{"compound": "(10-10) InSbTe2 surface", "space_group": "R-3m, #166", "system": "7.7 Å film", "method": "WC", "valence band maximum below the vacuum level [eV]": 4.39}
{"compound": "HgTlCl", "space_group": "P4/nmm", "system": "(100) surface, 10.9 Å film", "method": "HSE12", "remark": "doubtful: it includes the strain energy of another functional's geometry", "E_surf [J/m^2]": 0.12}
{"compound": "RuIr3Co intermetallic", "space_group": "C2/m, #12", "method": "SevenNet-0 (machine-learned potential)", "mean atomic volume [Å3/atom]": 13.7}
{"compound": "TaNb7", "space_group": "I4/mmm", "system": "(100) surface, 11.6 Å film", "method": "r2SCAN", "DOS within ~0.2 eV of EF [states/eV per atom]": 1.384}
{"compound": "CoNi2CuAl4 intermetallic", "space_group": "R-3m, #166", "system": "neutral vacancy on the Cu sublattice (V_{Cu}), 32-atom cell, from the pure elements", "method": "r2SCAN", "formation enthalpy [eV]": 0.16}
{"compound": "Y2PTe", "space_group": "R3m, #160", "system": "La dopant on an Y site (La_{Y}) (3-fold site), 1 in 14", "method": "r2SCAN+SOC", "DOS within ~0.4 eV of EF [states/eV per atom]": 0.426}
{"compound": "Pd2SnSe3", "space_group": "P-3", "method": "HSE06", "DOS within ~0.4 eV of EF [states/eV per atom]": 0.437}
{"compound": "CsNaCd2Sb2 (cesium sodium cadmium antimonide)", "space_group": "P-3m1, #164", "system": "(11-20) slab, 12.1 Å film", "method": "r2SCAN", "EA [eV]": 2.93}
{"compound": "Mg3Ir2PtIn3 intermetallic", "space_group": "P-62m, #189", "system": "neutral N at an interstitial site (N_{i}), 27-atom cell", "method": "OFR2", "DOS within ~0.4 eV of EF [states/eV per atom]": 0.420}
{"compound": "Ti2Ge", "space_group": "P63/mmc", "system": "(10-10) surface, 11.6 Å film", "method": "LDA", "vacuum work function [eV]": 4.16}
{"compound": "Be12Cd4Zn8Te23Br", "space_group": "P3m1, #156", "method": "r2SCAN0", "remark": "doubtful", "calculated largest spacing between adjacent energy levels near the Fermi level [eV]": 1.582, "largest local magnetic moment (spin contribution) [Bohr magnetons]": 0.026}
{"compound": "TiTaAl", "space_group": "P63/mmc", "system": "(10-10) surface, 3.9 Å film", "method": "r2SCAN", "vacuum work function [eV]": 3.91}
{"compound": "ZrTiMoIr", "space_group": "F-43m", "system": "Mn substituting for Ti, 1 in 8", "method": "PBEsol", "energy of substitution [eV]": 1.36}
{"compound": "Sn3GeSSe7", "space_group": "Cm", "system": "sheet, 1 layer", "method": "HSE06+D3", "EA [eV]": 5.16}
{"compound": "ZrSSe", "space_group": "P2/m, #10", "system": "neutral vacancy on the S sublattice (V_{S}), 24-atom cell, from the pure elements", "method": "r2SCAN+D3(BJ)", "formation enthalpy [eV]": 3.72}
{"compound": "Bi2Sb2S3Te3", "system": "Cd dopant on a Bi site (Cd_{Bi}) in a sheet, 1 in 4", "method": "r2SCAN+rVV10", "remark": "doubtful", "vacuum work function [eV]": 5.45}
{"compound": "SrRuSi3", "space_group": "I4mm", "method": "PET-OMAD-S (machine-learned potential)", "E_f [eV/atom]": -0.50}
{"compound": "Ca4MgCdP2As2", "space_group": "Cm, #8", "method": "HSE06", "remark": "doubtful: it includes the strain energy of another functional's geometry", "mixing energy relative to Ca2MgPAs and Ca2CdPAs in the Cmc21 structure [meV per atom]": 0.337}
{"compound": "Mo3VS4Se4", "space_group": "Imm2, #44", "system": "W dopant on a Mo site (W_{Mo}) (next to 4 S and 2 Se), 1 in 6", "method": "rVV10", "DOS within ~0.4 eV of EF [states/eV per atom]": 0.336}
{"compound": "(11-20) Pb2CdSeTe2 surface", "space_group": "P3m1, #156", "system": "6.6 Å film", "method": "PBEsol", "calculated direct gap Eg,dir [eV]": 0.812}
{"compound": "TiCoNi2Al2 intermetallic", "space_group": "Cmmm, #65", "method": "HSE06", "DOS within ~0.2 eV of EF [states/eV per atom]": 0.344}
{"compound": "ThSe (thorium selenide)", "system": "film, in (110) orientation,, about 10 Å thick, with La for the outermost Th", "method": "PBEsol", "avg. NN distance rNN [Å]": 3.091, "thickness t measured between outermost atomic centres [Å]": 7.614, "first-neighbor distance from a substitutional site to the film's host atoms [Å]": 3.086}
{"compound": "juangodoyite Na2CuC2O6", "system": "Hg dopant on a Na site (Hg_{Na}), 1 in 8", "method": "DSH", "remark": "doubtful", "calculated largest spacing between adjacent energy levels near the Fermi level [eV]": 2.648}
{"compound": "SrAgSi (strontium silver silicide)", "space_group": "P63/mmc, #194", "system": "As dopant on a Si site (As_{Si}), 1 in 8", "method": "r2SCAN", "DOS within ~0.4 eV of EF [states/eV per atom]": 0.638}
{"compound": "InRhF6 (indium rhodium fluoride)", "space_group": "R-3, #148", "system": "Mn dopant on a Rh site (Mn_{Rh}), 1 in 4", "method": "WC", "calculated largest spacing between adjacent energy levels near the Fermi level [eV]": 0.913, "calculated energy gap between occupied and unoccupied states [eV]": 0.000}
{"compound": "Mg2SeTe", "space_group": "R3m", "system": "(11-20) surface, 19.7 Å film", "method": "PET-OMat-S (machine-learned potential)", "E_surf [J/m^2]": 0.32}
{"compound": "ScHfRhZn intermetallic", "space_group": "P4mm, #99", "system": "Al dopant on a Zn site (Al_{Zn}), 1 in 8", "method": "r2SCAN", "energy of substitution [eV]": -0.28}
{"compound": "CdZnSeTe", "space_group": "Pmn21", "system": "Ga substituting for Zn, 12.5% Ga", "method": "PBEsol", "remark": "doubtful", "calculated largest spacing between adjacent energy levels near the Fermi level [eV]": 0.265}
{"compound": "Fe2Ru4InGa", "space_group": "P4/mmm", "method": "PBEsol", "calculated VBM–CBM gap [eV]": 0.00}
{"compound": "La4GeBiTe2", "space_group": "P2/m", "system": "Sr substituting for La (next to 1 Bi, 2 Ge and 3 Te), 1 in 16", "method": "PBEsol", "DOS within ~0.4 eV of EF [states/eV per atom]": 0.321}
{"compound": "Sc7NiCl12 (scandium nickel chloride)", "space_group": "R-3, #148", "system": "neutral native Sc interstitial (Sc_{i}), 40-atom cell, from the pure elements", "method": "PBEsol", "remark": "doubtful", "formation enthalpy [eV]": 0.67}
{"compound": "Sc2Ir6B (scandium iridium boride)", "space_group": "Fm-3m, #225", "system": "(111) slab, 18.4 Å film", "method": "HSE12s", "calculated VBM–CBM gap [eV]": 0.00}